First-principles data

- S2Sb2Te (R3m), two-dimensional crystal, 1 layer: PBEsol+D3(BJ) (remark: doubtful) electron affinity (EA) 3.96 eV